DFT results

Q: What does HSE06 on r²SCAN geometries give for an O atom (bonded to 1 In, 1 Ga and 1 Zn; 2.56 Å from the defect) at an O vacancy holding one H (charge -1; as H on metal; the missing O was bonded to 1 In, 1 Ga and 1 Zn; nearest metals Zn at 1.5 Å, Ga at 1.9 Å, In at 2.2 Å, Zn at 2.7 Å and In at 3.1 Å) in low-density amorphous InGaZnO4 (5.24 g/cm³) (remark: such values missed their lab check; a learned potential made the glass; metals trap two of the electrons, and in HSE06 such forms are almost never as stable as charge +1)?
A: The ¹⁷O NMR quadrupolar coupling parameter C_Q is 5.64 MHz.